Computed values

rev-vdW-DF2//r2SCAN+rVV10 run on ZrCp(NMe2)3 adsorbed on α-cristobalite SiO2(101) with 4.9 single silanols per nm², 0.61 intact molecules per nm² (remark: the same calculation in r2SCAN+rVV10 missed its lab check; at best metastable, as a reacted form is lower in r2SCAN+rVV10) finished: adsorption energy (negative if bound) = -1.01 eV
HSE06-D3//r2SCAN+rVV10 run on H2Se adsorbed on fluorinated monoclinic HfO2(-111), with 18.3 F per nm², coverage 0.76 per nm², intact (remark: not checked against measurements; the surface is metastable, as it has a lower form; a bond of the surface opens) finished: adsorption energy (negative if bound) = -0.73 eV
r2SCAN+rVV10 run on H2O/Si(111):H, with each top-layer Si bonded to a single H, 0.87 intact molecules per nm² (remark: not checked against measurements) finished: adsorption energy (negative if bound) = -0.11 eV
r2SCAN+rVV10 run on HCl on a-Al2O3 with 7.2 F per nm², 0.90 intact molecules per nm² (remark: not checked against measurements; one small patch, and a learned potential made the glass; the surface is metastable, as it has a lower form; a bond of the surface opens) finished: adsorption energy (negative if bound) = -0.68 eV